HSE06+D3(BJ) run on monoclinic N2Se3O [Cc, monoclinic] finished: theoretical band gap Eg = 2.35 eV
PET-OMAD-S+D3(BJ) (machine-learned potential) run on beta-As2Te3 [R-3m], +1.6% biaxial strain in the (0001) plane, other dimensions held finished: min. optical phonon freq. at Γ (imag. as negative) = 59.70 1/cm
MS0 run on trigonal MgCdZn4Te6 [P3m1, trigonal] (remark: doubtful: it includes the strain energy of another functional's geometry) finished: E_f = -0.52 eV/atom
r2SCAN run on tetragonal HfPd2 [I4/mmm, tetragonal] finished: theoretical band gap Eg = 0.00 eV